Computed values

Ir₂InGa(110) surface [P4/mmm, no. 123], 12.6 Å slab
functional: LDA
remark: doubtful: it includes the strain energy of another functional's geometry
surface energy: 1.9 J/m2

Sr₂HfS₄(100) surface [Pbam, no. 55], 18.2 Å slab
functional: HSE12s+SOC
remark: doubtful: it includes the strain energy of another functional's geometry
surface energy: 0.9 J/m2

NiCu₂(101̄0) surface [P3̄m1, no. 164], 10.8 Å slab
functional: r²SCAN+rVV10
surface energy: 2.4 J/m2

WIrCo₂(010) surface [Cmcm, no. 63], 8.9 Å slab
functional: optB88-vdW
remark: doubtful: it includes the strain energy of another functional's geometry
surface energy: 3.5 J/m2

Cu₂GeSSe₂(100) surface [Imm2, no. 44], 11.7 Å slab
functional: HSE06
remark: doubtful: it includes the strain energy of another functional's geometry
surface energy: 0.4 J/m2

AlB2-type MgB₂(101̄1) surface [P6/mmm, no. 191], 10.6 Å slab
functional: PBEsol
surface energy: 2.0 J/m2

VNiGe(110) surface [Pnma, no. 62], 7.7 Å slab
functional: PBEsol
surface energy: 2.3 J/m2

BaCu₈P₄(100) surface [P1̄, no. 2], 5.0 Å slab
functional: PBEsol
surface energy: 1.2 J/m2

Mg4La5Al [P4/mmm], (110) surface, 5.5 Å film
functional: HSE12s
remark: doubtful: it includes the strain energy of another functional's geometry
surface energy: 0.9 J/m2

LaPdNiGe₂(100) surface [P4/nmm, no. 129], 8.4 Å slab
functional: HSE06
remark: doubtful: it includes the strain energy of another functional's geometry
surface energy: 1.2 J/m2

NbAu2 [P6/mmm], (10-10) surface, 4.0 Å film
functional: WC
remark: doubtful: it includes the strain energy of another functional's geometry
surface energy: 2.0 J/m2

Ni6BSn2 [Fm-3m], (111) surface, 13.0 Å film
functional: r²SCAN+rVV10
surface energy: 1.6 J/m2

Hf₂Pd₂Au(001) surface [Cmcm, no. 63], 9.7 Å slab
functional: r2SCAN
surface energy: 1.6 J/m2

ScGe₃(001) surface [Cmcm, no. 63], 5.7 Å slab
functional: PBEsol
surface energy: 1.3 J/m2

Zr₂TiZn₃(101) surface [P4/mmm, no. 123], 6.1 Å slab
functional: PET-MAD-S 1.6 (machine-learned potential)
surface energy: 2.1 J/m2

TlInF₃(110) surface [C2/m, no. 12], 8.4 Å slab
functional: vdW-DF-cx
remark: doubtful: it includes the strain energy of another functional's geometry
surface energy: 0.3 J/m2

AgAl₅(101̄0) surface [P3̄m1, no. 164], 5.0 Å slab
functional: mBEEF
remark: doubtful: it includes the strain energy of another functional's geometry
surface energy: 0.8 J/m2

Hf₆CoPd₂(010) surface [Amm2, no. 38], 13.7 Å slab
functional: HSEsol
remark: doubtful: it includes the strain energy of another functional's geometry
surface energy: 1.6 J/m2

K5AuCl4 [C2/m], (100) surface, 12.9 Å film
functional: HSE06
surface energy: 0.3 J/m2

Rh₅Sn(010) surface [Cmmm, no. 65], 5.8 Å slab
functional: SevenNet-l3i5 (machine-learned potential)
surface energy: 2.2 J/m2

RhPt₅(100) surface [Cmmm, no. 65], 9.7 Å slab
functional: HSE06
remark: doubtful: it includes the strain energy of another functional's geometry
surface energy: 2.1 J/m2

Sc₂Cu₂Sn(110) surface [Cmmm, no. 65], 7.9 Å slab
functional: SevenNet-0 (machine-learned potential)
surface energy: 1.3 J/m2

Ag₄Al₃(010) surface [Cm, no. 8], 7.4 Å slab
functional: EAM (force field)
surface energy: 1.1 J/m2

NiAs-type NbS(101̄0) surface, 14.1 Å slab
functional: PET-OMat-S (machine-learned potential)
surface energy: 0.8 J/m2

HfCoSi(100) surface [P4/nmm, no. 129], 9.2 Å slab
functional: LDA
remark: doubtful: it includes the strain energy of another functional's geometry
surface energy: 2.9 J/m2

InGa₂P₃(100) surface [C2/m, no. 12], 6.0 Å slab
functional: PET-OMat-S (machine-learned potential)
surface energy: 0.6 J/m2

Pd₄CuIn(100) surface [C2/m, no. 12], 12.5 Å slab
functional: LDA
remark: doubtful: it includes the strain energy of another functional's geometry
surface energy: 2.1 J/m2

Ti₃CN₂(001) surface [P4/nmm, no. 129], 12.7 Å slab
functional: BEEF-vdW
remark: doubtful: it includes the strain energy of another functional's geometry
surface energy: 1.8 J/m2

GaAl₃N₂P₂(112̄0) surface [P3m1, no. 156], 3.5 Å slab
functional: r²SCAN+rVV10
surface energy: 0.6 J/m2

Hf5Zr2N2 [C2/m], (010) surface, 6.6 Å film
functional: PET-OMat-S (machine-learned potential)
surface energy: 1.5 J/m2

Ta₂W₂VC₅(110) surface [I4/mmm, no. 139], 4.4 Å slab
functional: HISS
remark: doubtful: it includes the strain energy of another functional's geometry
surface energy: 1.6 J/m2

TaW3Mo8 [Immm], (001) surface, 9.4 Å film
functional: r2SCAN
surface energy: 3.6 J/m2